{"formula": "clean, dimerized Si₀.₅Ge₀.₅(100) with p(2x2) dimer buckling", "case": "C atom (in C8H13Pt; bonded to H, 2 C and Pt) of reacted Pt(MeCp)Me3 (split into C8H13Pt (on Ge and Si) and CH3 (on Si)), 0.82 nm⁻² coverage", "xc": "r2SCAN on r2SCAN+rVV10 geometries", "remark": "one random arrangement of the alloy; other products may be lower", "net Bader charge of the carbon atom in the ground state [e]": -0.11}
{"formula": "MoF5 adsorbed on Si-terminated tetragonal MoSi2(112) precovered with 5.6 I per nm²", "case": "1.24 nm² cell", "xc": "RPBE//rev-vdW-DF2", "remark": "the same calculation in rev-vdW-DF2 missed its lab check on clean surfaces; the surface itself rearranges; the layer rearranges into a higher form than its reference, and a lower one may exist; the search may have missed a lower arrangement of the layer", "binding energy to the surface (negative if bound) [eV]": 0.38}
{"formula": "a-SiO₂ surface model carrying 1.4 free OH per square nanometre", "case": "one impact of a neutral 50 eV Ar atom, polar angle 75° from the surface normal, flight line 1.09 Å from O 0.7 Å down from the top and 0.87 Å from Si 1.7 Å down from the top, slab temperature 0 K, taken at the force maximum on the projectile", "xc": "r2SCAN", "remark": "not checked against measurements; one trajectory, not a mean; a learned potential made the glass", "potential energy relative to the slab at rest and the projectile at infinity [eV]": 19.00}
{"formula": "m-HfO₂", "case": "complex of H in an interstitial position and In at the Hf position, total magnetization (μB): 1 for q = -1, 0 for q = -2, metastable minimum for q = -1", "xc": "HSE06", "remark": "one charge is never the lowest (negative U); the pair isn't bound at some charges; the host also self-traps holes; such barriers missed their lab check, and real ones can be far lower", "classical hole-capture energy barrier from the crossing of the configuration-coordinate curves, initial charge -2 [eV]": 0.44, "Marcus barrier for hole capture in charge state -2 [eV]": 0.12}